DFT results

Task: estimate the DFT (r2SCAN) result for the monoclinic Sc₄FeGa(110) surface [C2/c, #15] (12.5 Å thick).
Answer: average distance from each atom to its closest neighbor 2.610 angstrom, film thickness (nucleus to nucleus) 10.58 angstrom and minimum distance between any two atoms 2.455 angstrom

Q: What does DFT (PBEsol) give for trigonal NiAgCu₄ [P-3m1, #164]?
A: The wavenumber of the lowest-lying optical phonon at the Brillouin zone centre (negative if imaginary) is 50.73 1/cm.

Task: estimate the SevenNet-0 (machine-learned potential) result for monoclinic Ba₂CaLa₃Ge₃Sn₃ [C2, #5].
Answer: transverse wave speed cT in a polycrystalline solid 1.463 km s⁻¹ and θD^el 154.4 K

Task: estimate the r2SCAN+SOC result for the tetragonal ZnTe(100) surface [P4₂/mnm, #136] (14.8 Å thick).
Answer: E_vac − E_CBM 3.49 eV
As measured, ZnTe (cubic, F-43m) has an electron affinity of 3.53 eV (298 K).

Task: estimate the hybrid DFT (HSE06) result for Si substituting for Ga in AuZn4Ga [P4/mmm] (1 in 4).
Answer: density of states N(E) averaged over approximately EF ± 0.4 eV 0.206 states/eV per atom

Task: estimate the PET-OMAD-S (machine-learned potential) result for the rhombohedral MgLaPt₄Al₂(11-20) surface [R-3m, #166] (4.3 Å thick).
Answer: γ_surf 1.28 J/m²

Q: What does DFT (r2SCAN) give for tetragonal Ca₂Rh₃PtSn₄ [P-4m2, #115]?
A: The unit-cell parameter a is 4.365 angstrom and the lattice parameter c is 11.21 angstrom.

Task: estimate the mBEEF result for the monoclinic SrTeF₆(100) surface [C2/m, #12] (8.9 Å thick).
Answer: ionization energy 7.90 eV

Q: What does hybrid DFT (HSE06) give for the (101) surface of Nb4Sn3 [I4/mmm] (7.0 Å film)?
A: The work function is 3.68 eV.

Q: What does DFT (r2SCAN) give for a Cr-on-Pt substitution (Cr_Pt) in A15 V₃Pt (1 in every 8 substituted)?
A: The ΔE_sub is 1.27 eV.

Q: What does hybrid DFT (HSE06) give for tetragonal Ta₈Au [I4/mmm, #139] (remark: doubtful: it includes the strain energy of another functional's geometry)?
A: The formation energy from the elements is -0.08 eV/atom.

Q: What does vdW-DF2 give for the (110) surface of Ni4Zn [I4/m] (3.9 Å film)?
A: The work function is 4.34 eV.

Task: estimate the PBEsol+DMFT result for the tetragonal BaMnFeAs₂(100) surface [I-4m2, #119] (3.9 Å thick).
Answer: largest lasting magnetic moment of any d shell in the paramagnetic regime 3.759 Bohr magnetons and largest unscreened (instantaneous) d-shell local moment 3.872 Bohr magnetons

Task: estimate the DFT (r2SCAN) result for orthorhombic Zn₂InSiAs₄ [Fmm2, #42].
Answer: density of states N(E) averaged over approximately EF ± 0.4 eV 0.383 states/eV per atom

Q: What does DFT (r2SCAN) give for a film, in (110) orientation, of Zr₃AlN (thickness ≈ 10 Å, Ga substituted for the outermost Al)?
A: The density of states N(E) averaged over approximately EF ± 0.2 eV is 0.781 states/eV per atom.

Q: What does DFT (r2SCAN) give for orthorhombic BeSiAs₂ [Pmn2₁, #31]?
A: The theoretical density is 4.071 g/cm3, the average distance from each atom to its closest neighbor is 2.272 angstrom, the unit-cell parameter a is 3.788 angstrom, the lattice parameter b is 7.557 angstrom, the lattice parameter c is 5.327 angstrom and the mean bond length at the As site for 4-fold coordination is 2.318 angstrom.